DFT results

K3Zn(NO3)Cl4 in Pnma by r2SCAN => √⟨u_a²⟩ of K at 298 K 0.186 angstrom, b-axis RMS displacement of K at 298 K 0.170 angstrom, root-mean-square displacement of potassium along the c axis at 298 K 0.174 angstrom, √⟨u_a²⟩ of Zn at 298 K 0.162 angstrom, b-axis RMS displacement of Zn at 298 K 0.152 angstrom, root-mean-square displacement of zinc along the c axis at 298 K 0.146 angstrom
monoclinic calcium magnesium molybdenum oxide (Ca2MgMoO6) in P21/c, no. 14, valence-band holes by HSE06 + SOC (remark: The holes are so heavy that they may hop rather than move in bands, which the calculation assumes) => S at carrier concentration 1e+18 cm⁻³ and T = 900 K 937 uV/K, S at carrier concentration 1e+19 cm⁻³ and T = 900 K 739 uV/K, S at carrier concentration 1e+20 cm⁻³ and T = 900 K 541 uV/K, S at carrier concentration 1e+21 cm⁻³ and T = 900 K 344 uV/K
monoclinic Tb3Si2O6Cl5 in C2/m, no. 12 by r2SCAN (remark: has imaginary modes) => high-frequency dielectric constant 3.03, refractive index 1.74, birefringence Δn 0.053, normal-incidence reflectance below the band gap 0.073, electronic polarizability 30.2 Å³ per formula unit, highest infrared-active longitudinal optical mode frequency 1152 cm-1
BaAl2Te2Se2 in Cccm, electrons by r2SCAN + SOC => S at carrier concentration 1e+18 cm⁻³ and T = 900 K -556 uV/K, S at carrier concentration 1e+19 cm⁻³ and T = 900 K -360 uV/K, S at carrier concentration 1e+20 cm⁻³ and T = 900 K -186 uV/K, S at carrier concentration 1e+21 cm⁻³ and T = 900 K -93 uV/K
ZnInAsTe in R3m, holes by HSE06 + SOC => S at carrier concentration 1e+18 cm⁻³ and T = 600 K 548 uV/K, S at carrier concentration 1e+19 cm⁻³ and T = 600 K 351 uV/K, S at carrier concentration 1e+20 cm⁻³ and T = 600 K 170 uV/K, S at carrier concentration 1e+21 cm⁻³ and T = 600 K 61 uV/K
hexagonal lithium borocarbide in P63/mmc, no. 194, 600 K by r2SCAN => frequency at 50% cumulative lattice thermal conductivity for 100 nm grains 528 cm-1, frequency at 90% cumulative lattice thermal conductivity for 100 nm grains 915 cm-1
orthorhombic sodium scandium chloride (NaScCl4) in Pbcn, no. 60, n-type carriers by r2SCAN + SOC (remark: The electrons are so heavy that they may hop rather than move in bands, which the calculation assumes) => S at carrier concentration 1e+18 cm⁻³ and T = 900 K -837 uV/K, S at carrier concentration 1e+19 cm⁻³ and T = 900 K -638 uV/K, S at carrier concentration 1e+20 cm⁻³ and T = 900 K -440 uV/K, S at carrier concentration 1e+21 cm⁻³ and T = 900 K -239 uV/K
ZnIn2CrF6 in I4/mmm by HSE06 => high-frequency dielectric constant 3.51, refractive index 1.87, birefringence Δn 0.033, normal-incidence reflectance below the band gap 0.092, electronic polarizability 16.0 Å³ per formula unit
tetragonal niobium cobalt gallium antimonide (Nb2Co2GaSb) in I-42d, no. 122 by r2SCAN => max. longitudinal piezo coefficient e 1.16 C/m², maximum longitudinal piezoelectric strain constant 6.7 pC/N, maximum shear piezoelectric response d_shear 11.7 pC/N, magnitude of the hydrostatic piezoelectric coefficient d_h 0.0 pC/N, maximum g_33 over all directions 21.6 mV m/N, highest electromechanical coupling constant K² (thickness mode) 1.5 %
monoclinic ZrTeSeS in P21/m, no. 11, 300 K by r2SCAN+rVV10 => phonon thermal conductivity 4.1 W/(m·K), isotope-pure lattice thermal conductivity (LTC) 4.2 W/(m·K), κ_lat (grain size 100 nm) 2.7 W/(m·K), lattice thermal diffusivity (D_lat) 2.6 mm²/s, constant-volume heat capacity 1.58 MJ/(m³ K), heat-capacity-weighted anharmonic linewidth-to-frequency ratio in percent 2.2
orthorhombic mercury zinc telluride (HgZnTe2) in Pmc21, no. 26 by r2SCAN+rVV10 and r2SCAN => max. longitudinal piezo coefficient e 0.10 C/m², maximum longitudinal piezoelectric strain constant 2.3 pC/N, maximum shear piezoelectric response d_shear 4.6 pC/N, magnitude of the hydrostatic piezoelectric coefficient d_h 1.4 pC/N, maximum g_33 over all directions 17.1 mV m/N, highest electromechanical coupling constant K² (thickness mode) 0.1 %
orthorhombic K3MoOS4H in Pmn21, no. 31 by r2SCAN and r2SCAN+rVV10 => total (electronic + ionic) dielectric constant 6.2
6H-perovskite Ir2TiBa3O9 by r2SCAN => single-axis rms displacement u_rms (Ba, 0 K) 0.036 angstrom, single-axis rms displacement u_rms (Ti, 0 K) 0.040 angstrom, single-axis rms displacement u_rms (Ir, 0 K) 0.025 angstrom, single-axis rms displacement u_rms (O, 0 K) 0.057 angstrom
tetragonal Ga2MgSiAs4 in I-42m, no. 121 by r2SCAN => max. thickness-shear k² 0.1 %, maximum effective transverse piezoelectric coefficient e_31,f 0.06 C/m², max. energy harvesting FoM 0 GPa
rhombohedral zinc gallium chromium telluride (Zn2GaCr3Te8) in R-3m, no. 166 by r2SCAN+rVV10 => single-axis rms displacement u_rms (Zn, 298 K) 0.109 angstrom, single-axis rms displacement u_rms (Ga, 298 K) 0.122 angstrom, single-axis rms displacement u_rms (Cr, 298 K) 0.089 angstrom, single-axis rms displacement u_rms (Te, 298 K) 0.092 angstrom
monoclinic RuO5P in C2/c, no. 15, 600 K by r2SCAN => median MFP of heat-carrying phonons 10 nm, median v_g (heat carriers) 3.6 km s⁻¹, median lifetime of the phonons responsible for heat conduction 2.3 ps
Mn2ZrF8 in I-4 by r2SCAN+U and HSE06 => max. longitudinal piezo coefficient e 0.24 C/m², maximum longitudinal piezoelectric strain constant 1.9 pC/N, maximum shear piezoelectric response d_shear 14.5 pC/N, magnitude of the hydrostatic piezoelectric coefficient d_h 0.0 pC/N, maximum g_33 over all directions 17.0 mV m/N, highest electromechanical coupling constant K² (thickness mode) 0.4 %
tetragonal strontium ruthenium niobium oxide (Sr2RuNbO6) in I4/m, no. 87, 600 K by r2SCAN => frequency at 50% cumulative lattice thermal conductivity for 100 nm grains 142 cm-1, frequency at 90% cumulative lattice thermal conductivity for 100 nm grains 338 cm-1
rhombohedral strontium yttrium rhodium oxide (Sr3YRhO6) in R-3c, no. 167, 300 K by r2SCAN => lattice contribution to the thermal conductivity parallel to a 4.7 W/(m·K), b-axis lattice thermal conductivity 4.7 W/(m·K), phonon thermal conductivity parallel to c 8.5 W/(m·K)
orthorhombic NbBa3P3O in Pnma, no. 62 by r2SCAN+rVV10 => specific heat at constant volume at 298 K 0.295 J g⁻¹ K⁻¹
monoclinic manganese molybdenum fluoride (MnMoF5) in C2/c, no. 15 by r2SCAN+U and HSE06 => total (electronic + ionic) dielectric constant 9.0
monoclinic barium dititanate in C2/m, no. 12 by r2SCAN (remark: has imaginary modes) => high-frequency dielectric constant 5.08, refractive index 2.25, birefringence Δn 0.151, normal-incidence reflectance below the band gap 0.148, electronic polarizability 14.0 Å³ per formula unit, highest infrared-active longitudinal optical mode frequency 890 cm-1
CsPbPS4 in Pnma by r2SCAN+rVV10 (remark: has imaginary modes; without LO-TO splitting) => highest optical phonon frequency at Γ 571 cm-1
tetragonal CrGeSbO6 in P42nm, no. 102 by r2SCAN+U => root-mean-square displacement of chromium along the c axis at 298 K 0.046 angstrom, u_rms,⊥c(Cr, 298 K) 0.052 angstrom, root-mean-square displacement of germanium along the c axis at 298 K 0.046 angstrom, u_rms,⊥c(Ge, 298 K) 0.053 angstrom, root-mean-square displacement of antimony along the c axis at 298 K 0.043 angstrom, u_rms,⊥c(Sb, 298 K) 0.049 angstrom